{"compound": "Al4 Cu1 Ir1", "space_group": "#97", "system": "(100)-oriented surface, 12.1 Å film", "method": "DFT-LDA", "workfunction [eV]": 4.4}
{"compound": "Al3 Cu2 Ni1", "system": "(10-10) film, about 7 Å thick ({211} on the underlying cubic axes)", "method": "DFT (PBEsol)", "workfunction [eV]": 4.4}
{"compound": "Se6 Ta1 Ti2", "system": "phosphorus-for-selenium substitution (P_Se) (next to 3 Ti) in a sheet, 8.33% P", "method": "DFT (PBEsol)", "workfunction [eV]": 5.1}
{"compound": "C49 TiSi2", "space_group": "Cmcm", "system": "(100) surface, 5.3 Å film", "experimental value": "TiSi2 (Fddd): work function 3.95 eV", "method": "DFT-LDA", "workfunction [eV]": 4.6}
{"compound": "Li", "system": "(110) film, about 10 Å thick", "method": "DFT (PBE)", "workfunction [eV]": 3.3}
{"compound": "Co1 Li1 O2", "space_group": "#123", "system": "(110)-oriented surface, 4.2 Å film", "experimental value": "Co1 Li1 O2 (R-3m): work function 4.36 eV (p-type)", "method": "PBE+U", "remark": "doubtful", "workfunction [eV]": 4.6}
{"compound": "Mo1 Nb1 W1", "space_group": "#42", "system": "(100)-oriented surface, 4.8 Å film", "method": "DFT-LDA", "workfunction [eV]": 3.6}
{"compound": "Pd5AlI2", "space_group": "I4/mmm", "system": "sheet, 1 layer", "method": "PBE+D3(BJ)", "workfunction [eV]": 4.4}
{"compound": "LiHg3", "space_group": "P63/mmc", "system": "(0001) surface, 9.4 Å film", "method": "rev-vdW-DF2", "workfunction [eV]": 4.2}
{"compound": "tetragonal WSi2", "space_group": "I4/mmm", "system": "(100) surface, 8.1 Å film", "experimental value": "WSi2 (I4/mmm): work function 4.7 eV (approximate mid-value of reported values)", "method": "DFT (PBE)", "workfunction [eV]": 5.0}
{"compound": "Li1 Pd2 Sn1", "space_group": "#225", "system": "(110)-oriented surface, 8.9 Å film", "method": "DFT (PBEsol)", "workfunction [eV]": 4.3}
{"compound": "SrPdCdGa2", "space_group": "P4/nmm", "system": "(110) surface, 6.6 Å film", "method": "revPBE", "workfunction [eV]": 3.0}
{"compound": "N3 Sc2 Y1", "space_group": "#164", "system": "(10-10)-oriented surface, 11.3 Å film", "method": "DFT-LDA", "workfunction [eV]": 3.9}
{"compound": "Si2 Ti1 Zr1", "space_group": "#26", "system": "(010)-oriented surface, 5.1 Å film", "method": "DFT (PBEsol)", "workfunction [eV]": 4.0}
{"compound": "PdNi5", "system": "(100) film, about 8 Å thick ({110} on the underlying cubic axes)", "method": "DFT (PBE)", "workfunction [eV]": 4.1}
{"compound": "Mo1 Ta2", "space_group": "#69", "system": "(001)-oriented surface, 6.8 Å film", "method": "DFT (PBE)", "workfunction [eV]": 4.7}
{"compound": "rock salt HfN", "space_group": "#225", "system": "(110)-oriented surface, 9.6 Å film", "experimental value": "HfN (Fm-3m): work function 3.7 eV", "method": "DFT (PBEsol)", "workfunction [eV]": 3.6}
{"compound": "B2 Fe1 Ni1", "space_group": "#31", "system": "(010)-oriented surface, 10.2 Å film", "method": "DFT (PBEsol)", "workfunction [eV]": 4.6}
{"compound": "Li2FeCoO4", "space_group": "C2/m", "system": "(010) surface, 4.2 Å film", "method": "DFT (PBEsol)", "workfunction [eV]": 4.3}
{"compound": "Cu1 Ta1", "space_group": "#166", "system": "(11-20)-oriented surface, 8.4 Å film", "method": "WC", "workfunction [eV]": 3.5}
{"compound": "Mn1 Ni2", "system": "(110) film, about 8 Å thick, with Li for the outermost Ni", "method": "DFT (PBEsol)", "workfunction [eV]": 3.6}
{"compound": "MgAl", "space_group": "P2/m", "system": "(001) surface, 7.6 Å film", "method": "DFT (PBEsol)", "workfunction [eV]": 3.7}
{"compound": "Ni", "system": "(111) film, about 14 Å thick, with Fe for the outermost Ni", "method": "DFT-LDA", "workfunction [eV]": 5.7}
{"compound": "Cu1 Pd3 Sn4", "space_group": "#164", "system": "(10-10)-oriented surface, 10.7 Å film", "method": "DFT (PBEsol)", "workfunction [eV]": 4.3}